Simulation summary

Q: What does SevenNet-l3i5+D3(BJ) (machine-learned potential) give for Mg2TiHfO6 (No. 146) (remark: without LO-TO splitting)?
A: The highest zone-center phonon frequency is 680 cm⁻¹.

Task: estimate the SevenNet-l3i5 (machine-learned potential) result for GdAgSSe (No. 109) (remark: without LO-TO splitting).
Answer: highest zone-center phonon frequency 257 cm⁻¹